DFT (PBEsol) predicts that Ag2InGaTe4 in I-4 has a volume of 31.4 Å³/atom.
DFT (PBEsol) gives ordered Hg0.5Zn0.5Te in #160 a volume of 31.1 Å³/atom.
DFT (PBE) gives FeBC in #186 a volume of 8.1 Å³/atom.
Stillinger-Weber (force field) gives Zn4SSe3 in R3m a volume of 22.1 Å³/atom.
PET-OMAD-S (machine-learned potential) gives PdPtAs4 in #14 a volume of 17.9 Å³/atom.
GFN1-xTB (tight binding) predicts that In3AsP2 in Cc has a volume of 27.0 Å³/atom.
SevenNet-l3i5 (machine-learned potential) gives Sr2HfRuO6 in #87 a volume of 13.2 Å³/atom.
GFN1-xTB (tight binding) gives ordered Sn0.25Ge0.75 in #122 a volume of 19.3 Å³/atom.